Calculated properties

* ferroelectric o-phase (Pca21) Hf0.5Zr0.5O2 (001) layer between two grounded Ti-terminated TiN (111) contacts, 8 cation planes thick, ordered alloy, rock-salt TiN strained to fit the film, abrupt single-domain model, polarization counted from cubic fluorite, with V in place of all the outermost cations and 1/2 O added for each outermost cation at its top interface, polarized away from the top interface: r²SCAN+rVV10 (remark: not checked against measurements; some inner layers became distorted; sensitive to spin) electric displacement at the centre of the film 29.1 μC/cm²
* tetragonal PbTiO3(001) thin film (space group P4mm) with chromium (001) top and bottom electrodes shorted together, 16 cation planes thick, ending in TiO2 below and PbO above, bcc Cr strained to fit the film, abrupt single-domain model, polarized away from the top interface: r²SCAN+rVV10 (remark: not checked against measurements; sensitive to the k-mesh; carriers spilled into the film in r2SCAN+rVV10, so barriers and fields reflect a pinned band edge, not the interface) electric displacement at the centre of the film 89.2 μC/cm²